Calculated properties

[r²SCAN+rVV10] cubic HfN(100)/cubic TiC(100), lattice match 2: separation work = 2.46 J/m2, minimum distance across the interface d_min = 2.40 Å, contact potential = -2.09 eV
[r²SCAN+rVV10] hexagonal Cr₂AlC(0001)/cubic VRh₃(111): separation work = 5.33 J/m2, minimum distance across the interface d_min = 2.30 Å, contact potential = -0.564 eV
[r²SCAN+rVV10] cubic HoMg(110)/tetragonal CuAlS₂(110) (remark: this method failed a lab check: work of separation): separation work = 2.04 J/m2
[r²SCAN+rVV10] trigonal ZrSe₂(0001)/orthorhombic KO(110): separation work = 0.479 J/m2, minimum distance across the interface d_min = 3.13 Å, dipole potential step across the interface = 2.73 eV
[r²SCAN+rVV10] cubic Au(111)/monoclinic ScTaO₄(110), lattice match 2 (remark: this method failed a lab check: work of separation): separation work = 0.643 J/m2
[r²SCAN+rVV10] I41/amd Sn(110) on Fm-3m NiSi2(110), fit 3: separation work = 1.54 J/m2, minimum distance across the interface d_min = 2.54 Å, contact potential = -0.209 eV
[r²SCAN+rVV10] P-3m1 Rb2PtC2(10-10) on Fm-3m MgS(100), fit 2: separation work = 0.189 J/m2, minimum distance across the interface d_min = 3.44 Å, dipole potential step across the interface = -0.548 eV
[r²SCAN+rVV10] tetragonal AlGaAs₂(112) [zincblende (110)]/tetragonal HfSiO₄(101): separation work = 0.811 J/m2, minimum distance across the interface d_min = 1.79 Å, dipole potential step across the interface = 1.77 eV
[r²SCAN+rVV10] hexagonal Pt₂B(0001)/trigonal SnSe₂(0001) (remark: this method failed a lab check: work of separation): separation work = 1.62 J/m2
[r²SCAN+rVV10] P63/mcm Zr5Al3C(10-10) on Pa-3 CuS2(110): separation work = 4.14 J/m2, minimum distance across the interface d_min = 2.29 Å, contact potential = -0.757 eV
[r²SCAN+rVV10] rhombohedral Al₂O₃(0001)/cubic Ge(111): separation work = 0.851 J/m2, minimum distance across the interface d_min = 1.86 Å, dipole potential step across the interface = -1.30 eV
[r²SCAN+rVV10] CuAu(101) on Ta-ended TaN(10−11) (tungsten carbide structure): ideal work of separation (W_sep) = 3.70 J/m2, adhesion work (no more than twice the surface energy of the metal) = 2.81 J/m2, contact angle (CA) = 0 °, interface spacing = 2.31 Å